Calculated properties

monoclinic HfO2 in P21/c, C on O's site, threefold O site, charge -2, no free-carrier scattering, 1e20 defects/cm³; r2SCAN + T-matrix and Boltzmann transport (remark: this method missed its lab check on dopants that give free carriers; the defect's scattering is probably a little low; the host's anharmonic force constants fit less well than usual); mean inverse phonon lifetime at 1.5 THz from defect-induced force-constant changes alone: 3.1 ns⁻¹; mean inverse phonon lifetime at 2 THz from defect-induced force-constant changes alone: 15 ns⁻¹; mean inverse phonon lifetime at 3 THz from defect-induced force-constant changes alone: 66 ns⁻¹; mean inverse phonon lifetime at 4 THz from defect-induced force-constant changes alone: 54 ns⁻¹; mean inverse phonon lifetime at 6 THz from defect-induced force-constant changes alone: 66 ns⁻¹; mean inverse phonon lifetime at 8 THz from defect-induced force-constant changes alone: 87 ns⁻¹
gaseous ReO(OMe), name: methoxooxorhenium; PBE0-D3(BJ)//ωB97X-D3(BJ) (remark: the singlet is spin-contaminated, so the true gap is probably about twice this); singlet–triplet electronic energy gap (ES − ET): 0.33 eV